DFT results

formula, space group, case, functional, remark, result, observed
monoclinic Hf2TiCrN4, "P2/m, No. 10", "under biaxial strain of +1.5% in the (100) plane, other dimensions fixed", PBE, -, mean nearest-neighbour distance 2.196 Å; minimum distance from N to its nearest neighbors 2.177 Å; maximum first-shell bond length around nitrogen 2.251 Å, -
orthorhombic InS, "Pnnm, No. 58", relaxed from the Pnnm structure, PBEsol, -, elastic Debye temperature θD 229.2 K, -
orthorhombic Ta2CrC3, "Immm, No. 71", -, RPBE, doubtful: it includes the strain energy of another functional's geometry, ΔEf -0.36 eV/atom, -
monoclinic SnSi5C6, "C2, No. 5", -, PET-OMat-S (machine-learned potential), -, cell volume per atom 11.3 Å^3/atom, -
BAl2P2As, Imm2, -, PBEsol, -, theoretical density 3.104 g cm⁻³; mean nearest-neighbour distance 2.130 Å; unit cell dimension a 3.668 Å; b-axis lattice constant 11.06 Å; c lattice constant 5.316 Å; B-site bond length averaged over the 4 nearest neighbours 2.071 Å, -
Sn2S3Se, P3m1, -3.6% biaxial strain in the (0001) plane, PBE+D3(BJ), doubtful: the gap is so narrow that the bands may be inverted, hole eff. mass (directional harmonic avg.) 0.438 mₑ, -
cubic Co, "P4132, No. 213", -, PBEsol, -, magnetization M 1.60 Bohr magnetons per atom, Co (phase not stated): saturation moment per atom 1.72 μB (at absolute zero)
orthorhombic W3MoC4, "Amm2, No. 38", +1.5% [100] uniaxial strain, PBE, -, unit cell dimension a 2.966 Å; b-axis lattice constant 5.673 Å; c lattice constant 10.07 Å; theoretical density 13.64 g cm⁻³; mean nearest-neighbour distance 2.201 Å; minimum distance from W to its nearest neighbors 2.197 Å, -
trigonal Ga5AlPAs5, "P3m1, No. 156", "ε = +1.5% along [1-100], all other strain components zero", HSE06@PBE, -, calculated direct band gap 1.057 eV, -
cubic PdGeAs, "F-43m, No. 216", -, r²SCAN, -, N(E) within ~0.2 eV of EF 0.533 states/eV per atom; average band velocity magnitude at EF 7.353 10⁵ m/s, -
rhombohedral LiBiSn2O6, "R3, No. 146", at a pressure of 4 GPa, PBEsol, -, cell volume per atom 12.2 Å^3/atom, -
tetragonal In4GaNAs4, "I4mm, No. 107", -, PBE, -, ΔEf 0.14 eV/atom, -